| Compound | Space group | Functional | Refractive index at 589 nm (across c) | Refractive index at 589 nm (along c) |
|---|---|---|---|---|
| TlBiMnBr6 (thallium bismuth manganese bromide) | P-31c | r2SCAN+U+rVV10 shifted to the HSE06 gap | 2.24 | 2.20 |